According to r²SCAN, a (111) slab of ZnRhLiGe in F4̄3m, #216 (remark: on the Zn side of (111), nearest to Rh) has a r²SCAN barrier height E_b for dissociative chemisorption of gaseous H₂ of 0.47 eV and a transition-state energy E_TS for dissociative adsorption of H₂ (r²SCAN) of 0.47 eV. According to r²SCAN, a (101) slab of Sr₃GeO₅ in P4/ncc, #130 (remark: on (101), next to O and Sr) has a r²SCAN barrier height E_b for dissociative chemisorption of gaseous H₂ of 0.04 eV, a r2SCAN E_act for H₂_ads dissociation of 0.18 eV, a transition-state energy E_TS for dissociative adsorption of H₂ (r²SCAN) of 0.04 eV and an E_ads(dissociated H₂, adjacent fragments, r2SCAN) of -1.22 eV. At the r²SCAN level, a (011) slab of lead palladium oxide (PbPdO₂) in Imma, #74 (remark: on the PdO side of (011), with the saddle 0.18 eV below the gas) shows a r²SCAN barrier height E_b for dissociative chemisorption of gaseous H₂ of 0 eV. At the r²SCAN level, a (101) slab of ScPd₂LiTe₂ in I4̄2d, #122 (remark: on (101), with the saddle 0.08 eV below the gas) shows a r²SCAN barrier height E_b for dissociative chemisorption of gaseous H₂ of 0 eV. At the r²SCAN level, a (102) slab of IrCoBi₂Se₂ in P2₁, #4 (remark: on (102), nearest to Ir) shows a r²SCAN barrier height E_b for dissociative chemisorption of gaseous H₂ of 0.02 eV. According to r²SCAN, a (0001) slab of Hf₄Tl₂N₃ in P3̄m1, #164 (remark: on (0001), next to Tl) has a r²SCAN barrier height E_b for dissociative chemisorption of gaseous H₂ of 1.12 eV, a transition-state energy E_TS for dissociative adsorption of H₂ (r²SCAN) of 1.12 eV and an E_ads(dissociated H₂, adjacent fragments, r2SCAN) of 0.60 eV. At the r²SCAN level, the (10-14) surface of ScTiN2 in R-3m (remark: on (10−14), next to N and Sc) shows a r²SCAN barrier height E_b for dissociative chemisorption of gaseous H₂ of 0.6 eV, a r2SCAN E_act for H₂_ads dissociation of 0.72 eV, a transition-state energy E_TS for dissociative adsorption of H₂ (r²SCAN) of 0.60 eV and an E_ads(dissociated H₂, adjacent fragments, r2SCAN) of 0.55 eV. At the r²SCAN level, a (001) slab of PdAc₆I₁₀ in P1̄, #2 (remark: on (001), next to Ac) shows a r²SCAN barrier height E_b for dissociative chemisorption of gaseous H₂ of 0.28 eV, a r2SCAN E_act for H₂_ads dissociation of 0.33 eV and a transition-state energy E_TS for dissociative adsorption of H₂ (r²SCAN) of 0.28 eV. According to r²SCAN, a (001) slab of MnBa₂O₄ in Pnma, #62 (remark: on (001), next to Ba and O) has a r²SCAN barrier height E_b for dissociative chemisorption of gaseous H₂ of 0.97 eV and a transition-state energy E_TS for dissociative adsorption of H₂ (r²SCAN) of 0.97 eV. According to r²SCAN, a (0001) slab of Ti₂GaCO₂ in R3̄m, #166 (remark: on the Ga side of (0001), next to Ga) has a r²SCAN barrier height E_b for dissociative chemisorption of gaseous H₂ of 1.29 eV, a transition-state energy E_TS for dissociative adsorption of H₂ (r²SCAN) of 1.29 eV and an E_ads(dissociated H₂, adjacent fragments, r2SCAN) of 1.12 eV. According to r²SCAN, a (0001) slab of TaInS₂ in P6̄m2, #187 (remark: on (0001), next to In) has a r²SCAN barrier height E_b for dissociative chemisorption of gaseous H₂ of 1.65 eV, a transition-state energy E_TS for dissociative adsorption of H₂ (r²SCAN) of 1.65 eV and an E_ads(dissociated H₂, adjacent fragments, r2SCAN) of 1.28 eV. At the r²SCAN level, a (001) slab of MoNbO₄ in Pbcn, #60 (remark: on (001), next to Mo and O) shows a r²SCAN barrier height E_b for dissociative chemisorption of gaseous H₂ of 0.25 eV, a r2SCAN E_act for H₂_ads dissociation of 0.61 eV, a transition-state energy E_TS for dissociative adsorption of H₂ (r²SCAN) of 0.25 eV and an E_ads(dissociated H₂, adjacent fragments, r2SCAN) of 0.11 eV. At the r²SCAN level, a (100) slab of Hf₇N₈ in Fm3̄m, #225 (remark: on the Hf3N4 side of (100), next to Hf and N) shows a r²SCAN barrier height E_b for dissociative chemisorption of gaseous H₂ of 0.28 eV, a r2SCAN E_act for H₂_ads dissociation of 0.43 eV, a transition-state energy E_TS for dissociative adsorption of H₂ (r²SCAN) of 0.28 eV and an E_ads(dissociated H₂, adjacent fragments, r2SCAN) of -0.58 eV. According to the study of a molecule's splitting in DFT (r²SCAN, on a path from the gas that only a learned potential relaxed), a (001) slab of Zn₆Pd₂Rh₆Te in P4̄m2, #115 (remark: on (001)) has a r²SCAN barrier height E_b for dissociative chemisorption of gaseous H₂ of 0 eV. According to r²SCAN, a (001) slab of β′-Mg₇Y (remark: on (001), with the saddle 0.01 eV below the gas) has a r²SCAN barrier height E_b for dissociative chemisorption of gaseous H₂ of 0 eV. At the r²SCAN level, a (001) slab of BiY₂O₂ in I4/mmm, #139 (remark: on (001), next to Bi and Y) shows a r²SCAN barrier height E_b for dissociative chemisorption of gaseous H₂ of 0.35 eV, a r2SCAN E_act for H₂_ads dissociation of 0.58 eV, a transition-state energy E_TS for dissociative adsorption of H₂ (r²SCAN) of 0.35 eV and an E_ads(dissociated H₂, adjacent fragments, r2SCAN) of -0.01 eV.